Simulation summary

iridium trioxide (IrO₃) in #182 was studied in LDA, where its V/N equals 10.1 A^3/atom.

Within r²SCAN, TaRh2 in Cmcm (-3.6% biaxial strain in the (010) plane) is found to have a maximum distance from Ta to its first-shell neighbors of 3.128 Å and a strain along the (010) plane normal of 4.423 %.

Ca2Mg3Au in R-3m was studied in SevenNet-l3i5 (machine-learned potential), where its enthalpy of formation equals -0.31 eV atom⁻¹.

GeSiC3 in R-3m was studied in r²SCAN (remark: doubtful: it includes the strain energy of another functional's geometry), where its enthalpy of formation equals 0.40 eV atom⁻¹.

Within PBEsol, 2H-YCuO2 in P63/mmc (+0.5% biaxial strain in the (0001) plane) is found to have a V/N of 15.1 A^3/atom.

PdTeO₃ in #11 was studied in rVV10, where its lowest Γ-point phonon frequency excluding acoustic modes (imaginary reported as negative) equals 85.50 1/cm.

AlPS2Se2 in C2 was studied in RPA@r2SCAN, where its enthalpy of formation equals -0.64 eV atom⁻¹.

Cd₃Hg₂S₄Te in #160 was studied in r²SCAN, where its lowest Γ-point phonon frequency excluding acoustic modes (imaginary reported as negative) equals 16.49 1/cm.

Within LDA, In4AlAs2NSb2 in Cm is found to have a computed Eg of 0.00 eV.

cesium azide (CsN₃) in #166 was studied in PET-MAD-S 1.6 (machine-learned potential), where its enthalpy of formation equals -0.22 eV atom⁻¹. In the lab, CsN3 (I4/mcm) shows a formation enthalpy of -2.4 kcal/mol (298 K).

TaMoW8 in P-1 was studied in PET-MAD-S 1.6 (machine-learned potential) (remark: without LO-TO splitting), where its highest Γ-point phonon frequency equals 224 1/cm.

CrCu₃Te₃Se in #160 was studied in PBEsol, where its enthalpy of formation equals -0.10 eV atom⁻¹.

Within HSE06, Sr2ZrTiO6 in Pm is found to have an enthalpy of formation of -3.27 eV atom⁻¹.

Within SevenNet-l3i5 (machine-learned potential), ScTlSnBr6 in P312 (+0.75% uniaxial strain along [1-100]) is found to have an energy relative to the unstrained structure of 0.056 meV atom⁻¹ and a uniaxial stress σ (positive in tension) of 0.061 GPa.

Sc₂ZrGaC in #123 was studied in HSE06, where its single-crystal elastic constant C33 equals 316.8 GPa, its single-crystal elastic constant C44 equals 88.75 GPa, its Poisson's ratio (Voigt–Reuss–Hill average) equals 0.177, its polycrystalline longitudinal elastic wave velocity vl equals 7.233 km/s, its transverse wave speed cT in a polycrystalline solid equals 4.533 km/s and its elastic Debye temperature θD equals 569.5 K.

Within WC, PtPdNi₄ in #216 is found to have an average DOS within approximately ±0.4 eV of the Fermi level of 1.724 states/eV per atom, a DOS spin polarization near EF of -52.49 % and a largest on-site spin moment of 0.694 μB.